Simulation summary

Q: What does optB88-vdW//rev-vdW-DF2 give for SiH3CH3* → SiH2CH3* + H* on a NiSi(111) slab (Ni/Si-terminated) with a preadsorbed Cp coverage of 1.9 nm⁻² (A = 1.54 nm²) (remark: the same calculation in rev-vdW-DF2 missed its lab check on clean surfaces' barriers; any barrier to entering the layer is left out)?
A: The Ea,app (from the gas-phase reactant) is -0.15 eV.

Q: What does rev-vdW-DF2 give for the reaction Rh(C2H4)2(acac)* → Rh(C2H4)2* + acac* on Rh(211) precovered with 5.6 Al per nm² (1.78 nm² cell, acac: acetylacetonate) (remark: this method missed its lab check on clean surfaces' barriers)?
A: The Ea,app (from the gas-phase reactant) is -2.60 eV.

Q: What does rev-vdW-DF2 give for the reaction HCOOH* → HCO* + OH* on Ir(111) precovered with 2.5 Me-amd per nm² (1.61 nm² cell, Me-amd: N,N'-dimethylacetamidinate) (remark: this method missed its lab check on clean surfaces' barriers; any barrier to entering the layer is left out)?
A: The Ea,app (from the gas-phase reactant) is -0.44 eV.

Q: What does rev-vdW-DF2 give for the reaction Al(CH3)2Cl* → Al(CH3)Cl* + CH3* on Al/Co-terminated CoAl(110) precovered with 3.3 PF3 per nm² (A = 0.91 nm²) (remark: this method missed its lab check on clean surfaces' barriers)?
A: The Ea,app (from the gas-phase reactant) is -1.09 eV and the change in transition-state energy from the clean surface, with both energies relative to the gas is 0.25 eV.

Q: What does r2SCAN+rVV10//rev-vdW-DF2 give for the MoI3–I bond-breaking step MoI4* → MoI3* + I* on Si-terminated Mo3Si(110) with 7.4 CH3 nm⁻² preadsorbed (A = 1.35 nm²) (remark: the same calculation in rev-vdW-DF2 missed its lab check on clean surfaces' barriers; the layer has a lower arrangement that the search missed; the layer rearranges into a higher form than its reference, and a lower one may exist; any barrier to entering the layer is left out; only an estimate, as no saddle converged)?
A: The Ea,app (from the gas-phase reactant) is -0.26 eV.

Task: estimate the optB88-vdW//rev-vdW-DF2 result for the reaction Hf(CH3)2Cp2* → Hf(cyclo[CCHCHCHCH])(CH3)2(Cp)* + H* on Hf/N-terminated HfN(100) (remark: the same calculation in rev-vdW-DF2 missed its lab check; the saddle has no imaginary mode on a rigid slab).
Answer: Ea,app (from the gas-phase reactant) -0.61 eV

Task: estimate the RPBE//rev-vdW-DF2 result for the reaction SiH2I2* → SiH2I* + I* on Co/Si-terminated CoSi(100) precovered with 5.1 I per nm² (A = 1.17 nm²) (remark: the layer rearranges into a higher form than its reference, and a lower one may exist; the search may have missed a lower arrangement of the layer; any barrier to entering the layer is left out; only an estimate, as no saddle converged).
Answer: Ea,app (from the gas-phase reactant) 2.89 eV

Q: What does optB88-vdW//rev-vdW-DF2 give for the reaction H2O2* → 2 OH* on Mo(110) precovered with 8.9 Cl per nm² (1.12 nm² cell) (remark: the same calculation in rev-vdW-DF2 missed its lab check on clean surfaces' barriers; the barrier may be too high, as the path starts above the reactants' lowest state; the layer rearranges into a higher form than its reference, and a lower one may exist; the saddle is mainly another motion than the bond's breaking)?
A: The Ea,app (from the gas-phase reactant) is 0.71 eV.

Task: estimate the rev-vdW-DF2 result for AlF3* → AlF2* + F* on C-precovered, Al-terminated Al3Ta(110) (8.6 C/nm²) (A = 1.4 nm²) (remark: this method missed its lab check on clean surfaces' barriers; the layer has a lower arrangement that the search missed; the surface itself rearranges; counts from the reactant's rearranged layer; the top may be too high, as its layer is in a higher form than the reactant's; may include a further rebuilding of the surface; any barrier to entering the layer is left out).
Answer: Ea,app (from the gas-phase reactant) -2.42 eV

Task: estimate the optB88-vdW//rev-vdW-DF2 result for CH3OH* → CH2OH* + H* on Ru(0001) at an hfac precoverage of 1.3 nm⁻² (1.59 nm² cell, hfac: hexafluoroacetylacetonate) (remark: the same calculation in rev-vdW-DF2 missed its lab check on clean surfaces' barriers; any barrier to entering the layer is left out).
Answer: Ea,app (from the gas-phase reactant) -0.36 eV

Task: estimate the rev-vdW-DF2 result for the reaction Co(CO)3(NO)* → Co(CO)2(NO)* + CO* on Si-terminated CoSi2(111) precovered with 5.4 CH3 per nm² (1.12 nm² cell) (remark: this method missed its lab check on clean surfaces' barriers; the surface itself rearranges; any barrier to entering the layer is left out).
Answer: Ea,app (from the gas-phase reactant) -0.26 eV

Q: What does RPBE//rev-vdW-DF2 give for the reaction SiH2Cl2* → SiH2Cl* + Cl* on Si-terminated C54-TiSi2(111) precovered with 4.4 CH3CH(CH3)O per nm² (1.36 nm² cell) (remark: the layer has a lower arrangement that the search missed; the surface itself rearranges; counts from the reactant's rearranged layer; the top may be too high, as its layer is in a higher form than the reactant's; the search may have missed a lower arrangement of the layer; getting through the layer probably has a higher barrier)?
A: The Ea,app (from the gas-phase reactant) is 2.46 eV.

Q: What does RPBE//rev-vdW-DF2 give for the reaction Si3H8* → SiH3SiHSiH3* + H* on Si-terminated tetragonal WSi2(112) precovered with 4.8 CH3 per nm² (1.24 nm² cell) (remark: the barrier may be too high, as the path starts above the reactants' lowest state; the surface itself rearranges; the layer rearranges into a higher form than its reference, and a lower one may exist)?
A: The Ea,app (from the gas-phase reactant) is 2.45 eV and the change in transition-state energy from the clean surface, with both energies relative to the gas is 1.75 eV.

Task: estimate the r2SCAN+rVV10//rev-vdW-DF2 result for the reaction ScCp3* → ScCp2* + (Cp)* on Sc/Si-terminated ScSi(010) (axes c < a < b) (remark: the same calculation in rev-vdW-DF2 missed its lab check; only an estimate, as no saddle converged).
Answer: Ea,app (from the gas-phase reactant) -1.91 eV

Task: estimate the r2SCAN+rVV10//rev-vdW-DF2 result for Si2Cl6* dissociation to 2 SiCl3* on NiSi2(111) (Si-terminated) with a preadsorbed CH2CHCH2 coverage of 5.2 nm⁻² (A = 1.15 nm²) (remark: the same calculation in rev-vdW-DF2 missed its lab check on clean surfaces' barriers; the layer has a lower arrangement that the search missed; the barrier may be too high, as the path starts above the reactants' lowest state; the surface itself rearranges; the layer rearranges into a higher form than its reference, and a lower one may exist; the search may have missed a lower arrangement of the layer; the barrier may be too low, as DFT didn't follow the whole path).
Answer: Ea,app (from the gas-phase reactant) 5.99 eV

Q: What does optB88-vdW//rev-vdW-DF2 give for SiHCl3* → SiHCl2* + Cl* on Nb-precovered, Si-terminated NbSi2(10-12) (16.9 Nb/nm²) (A = 1.53 nm²) (remark: the same calculation in rev-vdW-DF2 missed its lab check on clean surfaces' barriers; the surface itself rearranges; counts from the reactant's rearranged layer; the layer is metastable; the path may rise further; only an estimate, as no saddle converged; a reactant or product has no intact minimum)?
A: The Ea,app (from the gas-phase reactant) is -0.82 eV.

Task: estimate the RPBE//rev-vdW-DF2 result for the reaction Cu(dmap)2* → Cu(CH3N(CH2)CH2CH(CH3)O)(dmap)* + H* on Al/Cu-terminated θ-CuAl2(101) (dmap: 1-dimethylamino-2-propoxide) (remark: it probably has a faster way to split).
Answer: Ea,app (from the gas-phase reactant) 0.08 eV

Task: estimate the r2SCAN+rVV10//rev-vdW-DF2 result for the reaction Al(CH3CH(CH2)CH3)3* → Al(CH3CH(CH2)CH3)2* + CH3CH(CH2)CH3* on Al-terminated RuAl(100) precovered with 1.2 chd per nm² (1.61 nm² cell, chd: 1,3-cyclohexadiene) (remark: the same calculation in rev-vdW-DF2 missed its lab check on clean surfaces' barriers; the path may rise further; any barrier to entering the layer is left out; only an estimate, as no saddle converged).
Answer: Ea,app (from the gas-phase reactant) -0.94 eV

Q: What does optB88-vdW//rev-vdW-DF2 give for the reaction SiH2I2* → SiHI2* + H* on Si/Ti-terminated Ti5Si3(0001) (remark: the same calculation in rev-vdW-DF2 missed its lab check; the program warned about an electronic state; the barrier may be too low, as DFT didn't follow the whole path; it probably has a faster way to split)?
A: The Ea,app (from the gas-phase reactant) is -2.67 eV.

Q: What does optB88-vdW//rev-vdW-DF2 give for the reaction SiH2I2* → SiH2I* + I* on Ru/Si-terminated CsCl-type RuSi(110) precovered with 12.3 F per nm² (0.97 nm² cell) (remark: the same calculation in rev-vdW-DF2 missed its lab check on clean surfaces' barriers; the layer has a lower arrangement that the search missed; the surface itself rearranges; counts from the reactant's rearranged layer; the top may be too high, as its layer is in a higher form than the reactant's; may include a further rebuilding of the surface; only an estimate, as no saddle converged; further bonds break past the saddle)?
A: The Ea,app (from the gas-phase reactant) is 0.78 eV.

Q: What does RPBE//rev-vdW-DF2 give for the reaction SiHCl3* → SiCl3* + H* on Ni-terminated δ-Ni2Si(100) (axes b < a < c) precovered with 5.7 CO per nm² (1.05 nm² cell) (remark: the layer rearranges into a higher form than its reference, and a lower one may exist)?
A: The Ea,app (from the gas-phase reactant) is 0.91 eV and the change in transition-state energy from the clean surface, with both energies relative to the gas is 1.47 eV.

Task: estimate the optB88-vdW//rev-vdW-DF2 result for the TiBr3–Br bond-breaking step TiBr4* → TiBr3* + Br* on Al-terminated Al3Ti(110) with 3.6 CH3CH(CH2)CH3 nm⁻² preadsorbed (A = 1.4 nm²) (remark: the same calculation in rev-vdW-DF2 missed its lab check on clean surfaces' barriers; the layer rearranges into a higher form than its reference, and a lower one may exist).
Answer: Ea,app (from the gas-phase reactant) 0.37 eV